DFT results

an unsupported (111) nanosheet comprising 6 cationic layers of orthorhombic Pca21-Hf0.5Zr0.5O2 (polar axis c, Hf and Zr in alternate planes, with 1 × (OH⁻ added on the positive face and H⁺ added on the negative face), doped with 2 La for Hf and 1 O vacancy per 45 Å² cell, dopants in the middle layers) was studied in one-shot HSE06 on r2SCAN+rVV10 orbitals and geometries (remark: not checked against measurements; the doped film is only metastable; sensitive to the arrangement of H; the k-mesh can miss a band edge), where its ionization energy I at the face with positive polarization charge equals 7.36 eV, its ionization potential of the negatively polarized surface equals 6.71 eV, its P+ surface electron affinity equals 2.09 eV, its electron affinity (negative polarization face) equals 1.45 eV and its calculated VBM–CBM gap (counting any surface states) equals 5.3 eV.
Within PBEsol on HSE06 geometries, the point defect Ti_Ga in zinc-blende gallium monoarsenide (charge 0, spin 1/2, about D2d symmetry, nucleus: As with 3 Ga at 2.45 to 2.46 Å and 1 Ti at 2.51 Å, 2.51 Å from the atom with the most spin, mean of 4 alike) (remark: a mean over unlike nuclei or directions; another electronic state than HSE06's) is found to have a ⁷⁵As nuclear quadrupole coupling constant of -89.9 MHz and an integrated spin magnetization in the atom's Voronoi volume of 0.000 electrons.
the reaction Al(CH3)2Cl* → Al(CH3)Cl* + CH3* on Al-terminated γ-TiAl(110) precovered with 17.5 F per nm² (in-plane cell area 1.37 nm²) was studied in harmonic transition-state theory on r2SCAN+rVV10//rev-vdW-DF2 (remark: the same calculation in rev-vdW-DF2 missed its lab check on clean surfaces' barriers; the surface itself rearranges; the layer has a lower arrangement that the search missed; the barrier may be too high, as the path starts above the reactants' lowest state; the search may have missed a lower arrangement of the layer; may include a further rebuilding of the surface; DFT didn't follow the whole path; the slab's lower magnetic state isn't used; may be too fast, as any rise to the separated fragments isn't counted), where its log10 of the forward rate constant in s⁻¹ at 200 °C equals 0.5, its log10 of the forward rate constant in s⁻¹ at 300 °C equals 2.7 and its log10 of the forward rate constant in s⁻¹ at 400 °C equals 4.2.
Within r2SCAN+rVV10, the etch step (*O)2SiF2 + HF(g) → (*O)SiF3 + *OH (HF breaking the Si-O back bond; once the site has reacted with 1 HF) on α-cristobalite SiO2(101) at 4.9 NH2/nm² (simulation cell of 1.63 nm²) (remark: the surface is metastable, as it has a lower form) is found to have a r(Si–F) (newly formed bond, product) of 1.63 Å and a r(O–H) (newly formed bond, product) of 0.97 Å.
Within DFT-r2SCAN, Zn on Al's site next to Zn on Al's site in α-Al2O3 [R-3c] (in its lowest form at each charge) (remark: the spin is unsure; not checked against measurements) is found to have a relaxation volume of the defect with charge +1, electron chemical potential at the VBM of 8.2 Å³ and a relaxation volume ΔV_rel of the +1 charge state, Fermi energy at the conduction band edge of 16.1 Å³.
NiAl (CsCl prototype), Σ5 (310)[001] symmetric tilt GB, Ta on Ni site (segregation site: most compressed Ni, boundary area per solute atom = 0.78 nm²) was studied in DFT-r2SCAN (remark: not checked against measurements), where its solute binding energy relative to a substitutional site in bulk NiAl, negative if bound equals -0.46 eV.
The reaction Se-Se + H2O → Se-OH + H-Se of one molecule with one Se-Se bond in As2Se3 in the amorphous state (at one typical 2.31 Å bond, attacked Se bonded to 1 Se and 1 As, leaving Se bonded to 1 Se and 1 As at 103° to the bond) was studied in r2SCAN on r2SCAN+rVV10 geometries (remark: the same calculation in r2SCAN+rVV10 missed its lab check on reaction energies; a learned potential made the glass), where its overall reaction energy from the free gas molecule and guest-free glass to the product (negative if downhill) equals 1.22 eV.
subsurface interstitial B under the Rh(100) surface (1.7 B atoms/nm², most stable site 2.15 to 4.3 Å deep) was studied in rev-vdW-DF2 (remark: this method missed its lab check on pure metals), where its energy change on absorbing one boron atom from BH3 gas, leaving 3/2 H2 in the gas phase (negative if energy is released) equals -1.26 eV and its energy relative to the adsorbed state B* equals 1.07 eV.
The Be_Si–S_C center in 4H-carborundum [P63mc, No. 186] (4H polytype, charge +1, spin 1/2, on the hexagonal site of Si and the quasi-cubic site of C, about C1 symmetry, nucleus: Be with 2 C at 1.77 Å and 1 S at 2.09 Å, part of the defect, 2.08 Å from the atom with the most spin) was studied in r2SCAN on HSE06 geometries, where its isotropic ⁹Be HFCC a_iso equals 3.11 MHz, its ⁹Be anisotropic hyperfine parameter b (A∥ = a + 2b) equals -1.63 MHz, its ⁹Be nuclear quadrupolar coupling constant CQ equals -1.56 MHz and its integrated spin magnetization in the atom's Voronoi volume equals 0.052 electrons.
The reaction O-H* + O-TiCl3* → (O)2TiCl2* + HCl (later ligand exchange; following O-H* + TiCl4 → O-TiCl3* + HCl; the grafted Ti is bonded to two O and one OH of the surface) on OH-terminated amorphous Ta2O5 (4.7 OH/nm²) (A = 1.27 nm² per surface cell) was studied in transition-state theory on rev-vdW-DF2//r2SCAN+rVV10 (remark: r2SCAN+rVV10 missed its lab check on barriers; may be largely strain; one patch of a glass that a learned potential made), where its log k (base 10, s⁻¹), 100 °C equals 3.7, its log k (base 10, s⁻¹), 200 °C equals 5.5, its log k (base 10, s⁻¹), 300 °C equals 6.7 and its log k (base 10, s⁻¹), 400 °C equals 7.6.
Within r2SCAN+rVV10, the reaction Si-N + HCl → Si-Cl + H-N of one molecule with one Si-N bond in Si2N2O in the amorphous state (bond selected as typical, Si–N distance 1.72 Å, first shell of 4 N for the attacked Si and 3 Si for the leaving N, Si–N–Si angles involving the bond 118°, 128°) (remark: a learned potential made the glass; other bonds change too; the molecule splits at another bond first; the attacked bond doesn't fully break) is found to have a change in zero-point energy on reaction (from the free molecule and the empty glass) of 0.17 eV.
Within optB88-vdW//rev-vdW-DF2, the reaction 2 MoCl5(g) + 10/3 NH3(g) → Mo2N(s) + 7/6 N2(g) + 10 HCl(g) (remark: this method missed its lab check, putting depositions too far uphill) is found to have a ΔEel for the reaction of 3.50 eV, a Gibbs reaction energy at 200 °C, all gases at 1 bar each of -0.99 eV, a Gibbs reaction energy at 300 °C, all gases at 1 bar each of -1.71 eV and a Gibbs reaction energy at 400 °C, all gases at 1 bar each of -2.45 eV.